Ba3Ca3Sr2Ta4O18 (space group P-6) | r²SCAN | volume 15.7 Å3/atom
CsRbAl<sub>2</sub>S<sub>4</sub> (space group C2, no. 5) | r2SCAN-L | volume 29.3 Å3/atom
CdZn<sub>7</sub>S<sub>5</sub>Se<sub>3</sub> (space group P3m1, no. 156) | PET-OMat-S+D3(BJ) (machine-learned potential) | volume 21.3 Å3/atom
BaHfV<sub>2</sub>O<sub>8</sub> (space group P-3m1, no. 164), ε<sub>biax</sub> = -1% in the (10-10) plane | r²SCAN | volume 16.4 Å3/atom
LiSeAsS (space group Pm) | PET-OMAD-S (machine-learned potential) | volume 19.6 Å3/atom
In<sub>4</sub>NP<sub>2</sub>As (space group Pmm2, no. 25) | HSE06 | volume 23.3 Å3/atom
SrZrN2 (space group P4/nmm) | PBEsol | volume 16.7 Å3/atom
RuGe (space group Pm-3m, no. 221) | r2SCAN+SOC | volume 13.6 Å3/atom
VCr<sub>2</sub> (space group C2/m, no. 12) | PBEsol | volume 11.6 Å3/atom
PoSe<sub>2</sub> (space group C2/m, no. 12) | LDA (remark: doubtful: it relaxed to a cell whose proportions differ from the given one's by over 8%) | volume 27.0 Å3/atom
Al<sub>3</sub>PAs<sub>2</sub> (space group P3m1, no. 156), ε<sub>biax</sub> = +2.4% in the (0001) plane | PET-OMat-S+D3(BJ) (machine-learned potential) | volume 22.7 Å3/atom
Pb<sub>2</sub>Sn<sub>3</sub>HgTe<sub>6</sub> (space group Cm, no. 8) | PBEsol | volume 31.2 Å3/atom